Computed values

TiGe3O8 in P2/m, neutral O interstitial, 48-atom cell | r²SCAN | largest host-atom relaxation distance: 0.556 Å
FeSSe in No. 198, neutral hydrogen at an interstitial site, simulation box of 24 atoms | r²SCAN | largest host-atom relaxation distance: 0.079 Å
Ba₂S₂Se₂Ta in No. 139, neutral sulfur antisite on the selenium site, simulation box of 35 atoms | r²SCAN | largest host-atom relaxation distance: 0.098 Å
Sc₃Te₄ in No. 55, neutral tellurium interstitial, simulation box of 28 atoms | r²SCAN (remark: doubtful: a label or description may not fit the structure that was computed) | largest host-atom relaxation distance: 0.904 Å
Ge3Sb2Se3Te3 in P1, neutral O interstitial, 33-atom cell | rVV10 | largest host-atom relaxation distance: 1.014 Å
Bi₂ILaO₄ in No. 123, neutral xenon at an interstitial site, simulation box of 32 atoms | r²SCAN | largest host-atom relaxation distance: 2.253 Å
TiPtSe3Te in P3m1, neutral H interstitial, 24-atom cell | r2SCAN+D3(BJ) | largest host-atom relaxation distance: 0.205 Å
MoO₁₀TiV₂ in No. 75, neutral vanadium vacancy, simulation box of 28 atoms | r²SCAN | largest host-atom relaxation distance: 1.788 Å
Al₃In₅Sb₈ in No. 8, neutral antimony interstitial, simulation box of 48 atoms | PBEsol | largest host-atom relaxation distance: 1.582 Å
Cd₅S₃Te₃Zn in No. 8, neutral cadmium interstitial, simulation box of 36 atoms | r²SCAN | largest host-atom relaxation distance: 0.345 Å
Ba₄O₁₂Sn₃Sr in No. 229, neutral hydrogen at an interstitial site, simulation box of 40 atoms | r²SCAN | largest host-atom relaxation distance: 0.330 Å
MnWO4 in Cmcm, neutral H interstitial, 36-atom cell | HSE06 (remark: not the ground state) | largest host-atom relaxation distance: 0.363 Å